First-principles data

Within r2SCAN meta-GGA, B2O3 [P32] is found to have a density of 3.15 g cm⁻³, an E$_{hull}$ (compound itself excluded from the hull) of 31 meV atom⁻¹ and an atomization energy per atom of 6.69 eV atom⁻¹. In the lab, B2O3 (amorphous) shows a density of 1.84 g/cm³ (glass, relative density). In the lab, B2O3 (phase not stated) shows a cohesive energy of 3145.7 kJ/mol (298.15 K, enthalpy of atomisation at 298 K). cubic double perovskite Ba$_{2}$NaO$_{6}$Os was studied in r2SCAN meta-GGA, where its density equals 6.84 g cm⁻³, its atomization energy per atom equals 5.24 eV atom⁻¹ and its electronic density of states at the Fermi level N(E$_{F}$) equals 0.384 per eV per atom. Within r2SCAN meta-GGA, HfMgNi$_{2}$P$_{2}$ [P2$_{1}$/m, #11] is found to have a density of 7.78 g cm⁻³, an atomization energy per atom of 4.92 eV atom⁻¹ and an electronic density of states at the Fermi level N(E$_{F}$) of 0.229 per eV per atom. Within r2SCAN+rVV10, BiEuSn [I4$_{1}$/amd, #141] is found to have a density of 9.15 g cm⁻³, an E$_{hull}$ (compound itself excluded from the hull) of 49 meV atom⁻¹, an atomization energy per atom of 3.48 eV atom⁻¹ and an electronic density of states at the Fermi level N(E$_{F}$) of 0.58 per eV per atom. Within DFT (PBE), rubidium permanganate (RbMnO$_{4}$) [I4$_{1}$/a, #88] is found to have a density of 3.01 g cm⁻³, an E$_{hull}$ (compound itself excluded from the hull) of 5 meV atom⁻¹ and an atomization energy per atom of 4.43 eV atom⁻¹. Experimentally, RbMnO4 (Pnma) has a density of 3.24 g/cm³. Within DFT (PBE), Cl$_{12}$Hg$_{3}$Nb$_{2}$S$_{2}$ [R$\bar{3}$m, #166] is found to have a density of 3.22 g cm⁻³, an E$_{hull}$ (compound itself excluded from the hull) of -11 meV atom⁻¹ and an atomization energy per atom of 3.00 eV atom⁻¹. FeLaO$_{8}$Sr$_{5}$ [I4mm, #107] was studied in r2SCAN+U, where its density equals 5.35 g cm⁻³. Within r2SCAN meta-GGA, Co$_{4}$NiY [P6/mmm, #191] is found to have a density of 7.75 g cm⁻³ and an electronic density of states at the Fermi level N(E$_{F}$) of 0.793 per eV per atom. Ba$_{2}$LaO$_{6}$Ru [C2/m, #12] was studied in DFT (PBE), where its density equals 6.37 g cm⁻³, its E$_{hull}$ (compound itself excluded from the hull) equals -22 meV atom⁻¹ and its atomization energy per atom equals 5.73 eV atom⁻¹. NaUN2 [R-3m] was studied in r2SCAN meta-GGA, where its density equals 7.95 g cm⁻³, its E$_{hull}$ (compound itself excluded from the hull) equals -105 meV atom⁻¹ and its atomization energy per atom equals 5.30 eV atom⁻¹. Cr$_{2}$CsF$_{5}$ [C2/m, #12] was studied in r2SCAN+U, where its density equals 4.06 g cm⁻³ and its E$_{hull}$ (compound itself excluded from the hull) equals 56 meV atom⁻¹. Within r2SCAN meta-GGA, Li$_{2}$RbSb$_{2}$Sc [P$\bar{3}$m1, #164] is found to have a density of 3.95 g cm⁻³, an E$_{hull}$ (compound itself excluded from the hull) of 33 meV atom⁻¹ and an atomization energy per atom of 3.00 eV atom⁻¹.